## rhombohedral manganese monosulfide [R-3m, no. 166], ε_biax = -3.6% in the (0001) plane, all other strains zero
SevenNet-0 (machine-learned potential) results
strain energy per atom: 20.24 meV atom⁻¹
avg. in-plane stress (+ = tension): -5.667 GPa

## Pb2CGe [R3m]
PBEsol results
atomic volume: 24.7 Å^3/atom